Computed values

Compound & Case & Method & Remark & log₁₀ D$_{defect}$ (cm²/s, 300 °C, slower of two orthogonal surface axes) & log₁₀ of the surface diffusion parameter δD_s (cm³/s) for mass transport on a stoichiometric crystal at 100 °C, along the lower-diffusivity of two orthogonal in-plane axes & log₁₀ of the surface diffusion parameter δD_s (cm³/s) for mass transport on a stoichiometric crystal at 300 °C, along the lower-diffusivity of two orthogonal in-plane axes & log₁₀ of the surface diffusion parameter δD_s (cm³/s) for mass transport on a stoichiometric crystal at 400 °C, along the lower-diffusivity of two orthogonal in-plane axes \\
\hline
the Al vacancy on Al/Mo-terminated A15 Mo3Al(100) & ideal cut, lowest-energy termination & RPBE + transition-state theory with r2SCAN vibrations & the same calculation in r2SCAN missed its lab check on pure metals' adatoms; a lower path may exist; this ideal face wouldn't be stable in equilibrium & -29.4 & -81.7 & -55.8 & -48.6 \\